DFT results

[AM05] KLaNBr [R3m], biaxial ε∥ = -0.8%, (11-20) plane: E_strain = 0.752 meV per atom, mean biaxial stress (tension positive) = -0.615 GPa